## Ge8SiSn5 (Cm)
DFT (PBEsol) results
calculated band gap: 0.00 eV